DFT results

According to PBEsol, Mo2N (space group R-3m) (+2.25% shear strain between [0001] and [1-100]) has an avg. NN distance r_NN of 2.117 Å, a smallest first-neighbour distance of nitrogen of 2.117 Å and a longest N bond length in the first coordination shell of 2.129 Å.